Calculated properties

RPBE gives P transport along the (11-21)/[1-100] symmetric tilt grain boundary in hexagonal close-packed Ru (remark: the same calculation in r2SCAN missed its lab check) a migration barrier of the pair of substitutional P and a vacancy on Ru sites (along [1-100]) of 1.38 eV, a migration barrier of the pair of substitutional P and a vacancy on Ru sites (along [11-2-6]) of 1.44 eV, a migration barrier of the P interstitial or interstitialcy (along [1-100]) of 0.92 eV and a migration barrier of the P interstitial or interstitialcy (along [11-2-6]) of 1.05 eV.